Formula; Space group; System; Theory; Remark; Surface formation energy [J m⁻²]
TiWRu2 (110); P4/mmm, tetragonal; 6.3 Å film; r2SCAN; doubtful: it includes the strain energy of another functional's geometry; 2.6
L12 Pd3Sn (111); Pm-3m, cubic; 11.5 Å film; LDA; doubtful: it includes the strain energy of another functional's geometry; 1.6
ScInN2; R-3m; (11-20) surface, 6.5 Å film; PBE; doubtful: it includes the strain energy of another functional's geometry; 1.9
ScAl3N4 (11-20); P3m1, trigonal; 6.4 Å film; r2SCAN; -; 1.9
GdFe2Ge2 (100); I4/mmm, tetragonal; 8.0 Å film; MACE-MPA-0 (machine-learned potential); -; 1.4
tetragonal WO3 (100); P4/ncc, tetragonal; 13.1 Å film; r2SCAN+rVV10; -; 1.1
MnP-type PtGe; Pnma; (001) surface, 9.1 Å film; PBEsol; -; 1.4
Bi3Sb; Cm; (010) surface, 4.5 Å film; PBE; -; 0.2